First-principles data

| crystal | symmetry | theory | heat of formation [eV per atom] | lab value |
|---|---|---|---|---|
| Fe2 K4 O3 | Ama2, orthorhombic | r2SCAN meta-GGA | -1.16 | - |
| calcium tantalum oxynitride | I2_12_12_1, orthorhombic | HSE06 hybrid DFT | -2.47 | - |
| Gd4 Pt3 Sb2 | Amm2, orthorhombic | DFT (PBE) | -1.07 | - |
| Ag1 K1 Np1 S3 | Cmcm, orthorhombic | r2SCAN meta-GGA | -1.45 | - |
| Sc4PtB2As | I4/mcm | r2SCAN meta-GGA | -0.93 | - |
| Cu2 K1 Mn1 O6 | Cmcm, orthorhombic | r2SCAN+U | -1.19 | - |
| Hf2 Nb2 O9 | Ima2, orthorhombic | r2SCAN+rVV10 | -3.35 | - |
| Cl2 Eu1 I4 Sr2 | C2/c, monoclinic | DFT (PBE) | -1.95 | - |
| Si(SeO3)2 | P21/c | DFT (PBE) | -1.30 | - |
| Na1 Po2 Th1 | Fm-3m, cubic | r2SCAN+rVV10 | -0.79 | - |
| Br4 Cl2 Cs2 Pb1 | I4/mmm, tetragonal | r2SCAN+rVV10 | -1.44 | - |
| Ba1 Li2 Mg1 | Fm-3m, cubic | r2SCAN meta-GGA | 0.05 | - |
| Pd2 V1 | Immm, orthorhombic | DFT (PBE) | -0.28 | - |
| rutile iron(II) fluoride | - | r2SCAN+U | -2.54 | formation enthalpy = -706 kJ/mol, or -2.44 eV/atom (298 K) |
| Cs2Hg3I8 | Cm | DFT (PBE) | -0.73 | - |
| CsAg3Se2 | C2/m | DFT (PBE) | -0.44 | - |
| Cl9 Mn1 Ni2 Tl3 | R3m, rhombohedral | r2SCAN+U+rVV10 | -1.22 | - |
| olivine-type calcium thiosilicate | - | r2SCANh | -1.80 | - |
| Cs3 Ni1 O6 | P-1, triclinic | r2SCAN+U | -1.10 | - |
| Os2 P2 Y1 | I4/mmm, tetragonal | DFT (PBE) | -0.76 | - |
| AuVO4 | C2/c | r2SCAN meta-GGA | -1.50 | - |
| La3 N7 W2 | I4/mmm, tetragonal | DFT (PBE) | -1.04 | - |
| Eu1 Mo6 S8 | R-3, rhombohedral | DFT (PBE) | -0.93 | - |
| Ba1 Mg2 N2 | P-3m1, trigonal | r2SCANh | -0.74 | - |